Simulation summary

r2SCAN meta-GGA predicts that Ca$_{3}$YZr$_{2}$As$_{6}$ [#12] has a volume of 24.0 Å³/atom.

r²SCAN+rVV10 predicts that ordered W$_{0.5}$Mo$_{0.5}$S$_{2}$ [#35] has a mean Bader charge (W) of 1.48 e, a mean Bader charge (Mo) of 1.29 e and a mean Bader charge (S) of -0.69 e.

r2SCAN meta-GGA gives Rb3TlCd2F9 [P-3m1] a volume of 18.2 Å³/atom.

r2SCAN meta-GGA gives orthorhombic BaCu$_{2}$Se$_{2}$ an electron mass (along b) of 0.18 m_e, an electron mass (along c) of 0.25 m_e and an electron mass (along a) of 0.83 m_e.

r2SCAN meta-GGA predicts that A15 Cr has a reflectance (450 nm) of 61 %, a reflectance (550 nm) of 64 %, a reflectance (633 nm) of 67 % and a reflectance (650 nm) of 67 %.

r2SCAN meta-GGA gives CaGa$_{4}$O$_{7}$ [#15] an elastic constant (C46) of 11.2 GPa.

r2SCAN meta-GGA gives NpB12 [Fm-3m] a mean Bader basin volume (Np) of 16.0 Å³ and a mean Bader basin volume (B) of 7.4 Å³.

r2SCAN meta-GGA predicts that Sc$_{3}$MgNi$_{4}$ [#166] has a bulk modulus of 111 GPa.

r2SCAN meta-GGA predicts that Cs$_{3}$Bi(PO$_{4}$)$_{2}$ [#164] has a mean Bader charge (Cs) of 0.88 e, a mean Bader charge (Bi) of 2.19 e, a mean Bader charge (P) of 3.84 e and a mean Bader charge (O) of -1.56 e.

r²SCAN+rVV10 shifted to the HSE06 gap gives SrCaI$_{2}$Br$_{2}$ [#12] a refractive index at 589 nm (nearly perpendicular to the bc plane) of 1.85, a refractive index at 589 nm (at 8° from c) of 1.87 and a refractive index at 589 nm (along b) of 1.88.

r2SCAN meta-GGA gives BaAu4Al [C2/m] a states at the Fermi level per eV per atom of its element (Ba 5d) of 0.37, a states at the Fermi level per eV per atom of its element (Au 5d) of 0.055 and a states at the Fermi level per eV per atom of its element (Al 3p) of 0.42.

r2SCAN meta-GGA gives Li$_{2}$ZnSn$_{2}$ [#141] a field gradient Vzz (Li) of 0.02 ×10²¹ V/m², a field gradient Vzz (Zn) of 0.87 ×10²¹ V/m², a field gradient's asymmetry (Zn) of 0.00, a quadrupole coupling size (Zn) of 2.56 MHz, a highest NQR line (Zn) of 0.768 MHz and a field gradient Vzz (Sn) of 13.7 ×10²¹ V/m².

r2SCAN meta-GGA gives La2CoCuAu [Cmcm] a magnetisation of 0.10 T and a spin polarisation at Fermi level of -26 %.

HSE06 hybrid DFT predicts that BaCu$_{2}$HfSe$_{4}$ [#23] has a calculated band gap of 2.01 eV.

r2SCAN meta-GGA predicts that NiPt2Sn4 [C2/m] has a bulk modulus of 98 GPa.

r2SCAN meta-GGA gives Zr$_{2}$CO [#166] (remark: metallic, and in good metals electrons carry most of the heat) an electronic thermal conductivity by Wiedemann Franz at 300 K of 43 W/(m K), a bulk over shear modulus of 1.73, a longitudinal sound speed of 7.33 km/s, a transverse sound speed of 4.19 km/s, a mean sound speed of 4.65 km/s, a Debye temperature of 594 K and a minimum lattice thermal conductivity of 1.6 W/(m K).